Computed values

V2Os3Si2 [R3m, rhombohedral] by r2SCAN => N_3d(EF) of V in states/(eV·V atom) 0.093, N_5d(EF) of Os in states/(eV·Os atom) 0.034, N_3p(EF) of Si in states/(eV·Si atom) 0.007
Mg8Pt6Sb [R-3] by r2SCAN => N_5d(EF) of Pt in states/(eV·Pt atom) 0.21, N_5s(EF) of Sb in states/(eV·Sb atom) 0.046, N_5p(EF) of Sb in states/(eV·Sb atom) 0.76
NaVSe2 [R-3m, rhombohedral] by r2SCAN => N_3d(EF) of V in states/(eV·V atom) 0.37, N_4p(EF) of Se in states/(eV·Se atom) 0.10
CuAu7Ga2Sb2 [I4/mmm, tetragonal] by r2SCAN => N_3d(EF) of Cu in states/(eV·Cu atom) 0.092, N_5d(EF) of Au in states/(eV·Au atom) 0.094, N_4s(EF) of Ga in states/(eV·Ga atom) 0.054, N_4p(EF) of Ga in states/(eV·Ga atom) 0.45, N_5s(EF) of Sb in states/(eV·Sb atom) 0.041, N_5p(EF) of Sb in states/(eV·Sb atom) 0.59
Ag3Sn [P-6m2] by r2SCAN => N_4d(EF) of Ag in states/(eV·Ag atom) 0.045, N_5s(EF) of Sn in states/(eV·Sn atom) 0.11, N_5p(EF) of Sn in states/(eV·Sn atom) 0.47
ScNb4Ru5 [P4/mmm, tetragonal] by r2SCAN => N_3d(EF) of Sc in states/(eV·Sc atom) 0.18, N_4d(EF) of Nb in states/(eV·Nb atom) 1.19, N_4d(EF) of Ru in states/(eV·Ru atom) 0.74
Y2Pd4AlSn [P-3m1] by r2SCAN => N_4d(EF) of Y in states/(eV·Y atom) 0.67, N_4d(EF) of Pd in states/(eV·Pd atom) 0.18, N_3p(EF) of Al in states/(eV·Al atom) 0.97, N_5s(EF) of Sn in states/(eV·Sn atom) 0.034, N_5p(EF) of Sn in states/(eV·Sn atom) 0.72
Sr2Co5B4 [Fmmm, orthorhombic] by r2SCAN => N_4d(EF) of Sr in states/(eV·Sr atom) 0.19, N_3d(EF) of Co in states/(eV·Co atom) 0.61, N_2p(EF) of B in states/(eV·B atom) 0.28
ScTi2In4 [I4/mmm, tetragonal] by r2SCAN => N_3d(EF) of Sc in states/(eV·Sc atom) 0.76, N_3d(EF) of Ti in states/(eV·Ti atom) 1.13, N_5s(EF) of In in states/(eV·In atom) 0.019, N_5p(EF) of In in states/(eV·In atom) 0.18
Sr2Au12Zn5 [R-3m, rhombohedral] by r2SCAN => N_4d(EF) of Sr in states/(eV·Sr atom) 0.49, N_5d(EF) of Au in states/(eV·Au atom) 0.080, N_3d(EF) of Zn in states/(eV·Zn atom) 0.008
Ag6Zn7 [R-3m, rhombohedral] by r2SCAN => N_4d(EF) of Ag in states/(eV·Ag atom) 0.030, N_3d(EF) of Zn in states/(eV·Zn atom) 0.005
ScNiCu [Cmcm] by r2SCAN => N_3d(EF) of Sc in states/(eV·Sc atom) 0.82, N_3d(EF) of Ni in states/(eV·Ni atom) 0.34, N_3d(EF) of Cu in states/(eV·Cu atom) 0.20
Rh2GaAs [P21/c] by r2SCAN => N_4d(EF) of Rh in states/(eV·Rh atom) 0.45, N_4s(EF) of Ga in states/(eV·Ga atom) 0.052, N_4p(EF) of Ga in states/(eV·Ga atom) 0.29, N_4s(EF) of As in states/(eV·As atom) 0.048, N_4p(EF) of As in states/(eV·As atom) 0.26
Hf2Ir2Au [P4/mbm, tetragonal] by r2SCAN => N_5d(EF) of Hf in states/(eV·Hf atom) 0.72, N_5d(EF) of Ir in states/(eV·Ir atom) 0.28, N_5d(EF) of Au in states/(eV·Au atom) 0.059
La4CoPdI2 [P2/m, monoclinic] by r²SCAN+rVV10 => N_5d(EF) of La in states/(eV·La atom) 0.86, N_4f(EF) of La in states/(eV·La atom) 0.088, N_3d(EF) of Co in states/(eV·Co atom) 0.10, N_4d(EF) of Pd in states/(eV·Pd atom) 0.034, N_5p(EF) of I in states/(eV·I atom) 0.042
TiPd12Sn3 [P4/mmm, tetragonal] by r2SCAN => N_3d(EF) of Ti in states/(eV·Ti atom) 0.52, N_4d(EF) of Pd in states/(eV·Pd atom) 0.12, N_5s(EF) of Sn in states/(eV·Sn atom) 0.045, N_5p(EF) of Sn in states/(eV·Sn atom) 0.30
Li2TiIr2ZnGa2 [P-4m2, tetragonal] by r2SCAN => N_3d(EF) of Ti in states/(eV·Ti atom) 1.29, N_5d(EF) of Ir in states/(eV·Ir atom) 0.49, N_3d(EF) of Zn in states/(eV·Zn atom) 0.019, N_4s(EF) of Ga in states/(eV·Ga atom) 0.050, N_4p(EF) of Ga in states/(eV·Ga atom) 0.58
Ca2FeIr3Ge4 [P-4m2, tetragonal] by r2SCAN => N_3d(EF) of Ca in states/(eV·Ca atom) 0.29, N_3d(EF) of Fe in states/(eV·Fe atom) 0.94, N_5d(EF) of Ir in states/(eV·Ir atom) 0.53, N_4s(EF) of Ge in states/(eV·Ge atom) 0.042, N_4p(EF) of Ge in states/(eV·Ge atom) 0.35
ScHf2Ni2 [P4/mbm] by r2SCAN => N_3d(EF) of Sc in states/(eV·Sc atom) 1.05, N_5d(EF) of Hf in states/(eV·Hf atom) 0.92, N_3d(EF) of Ni in states/(eV·Ni atom) 0.38
AgPd2(PO4)2 [Fddd] by r2SCAN => N_4d(EF) of Ag in states/(eV·Ag atom) 1.87, N_4d(EF) of Pd in states/(eV·Pd atom) 0.59, N_3p(EF) of P in states/(eV·P atom) 0.013, N_2p(EF) of O in states/(eV·O atom) 0.19
Ta3Co5B2 [P4/mbm] by r2SCAN => N_5d(EF) of Ta in states/(eV·Ta atom) 0.35, N_3d(EF) of Co in states/(eV·Co atom) 0.21, N_2p(EF) of B in states/(eV·B atom) 0.13
RuSi [C2/m, monoclinic] by r2SCAN => N_4d(EF) of Ru in states/(eV·Ru atom) 0.67, N_3p(EF) of Si in states/(eV·Si atom) 0.13
Sr6Pt2In [Immm, orthorhombic] by r2SCAN => N_4d(EF) of Sr in states/(eV·Sr atom) 0.52, N_5d(EF) of Pt in states/(eV·Pt atom) 0.11, N_5s(EF) of In in states/(eV·In atom) 0.020, N_5p(EF) of In in states/(eV·In atom) 0.82
BaPt3Al5 [Cmcm, orthorhombic] by r2SCAN => N_5d(EF) of Ba in states/(eV·Ba atom) 0.48, N_5d(EF) of Pt in states/(eV·Pt atom) 0.20, N_3p(EF) of Al in states/(eV·Al atom) 0.33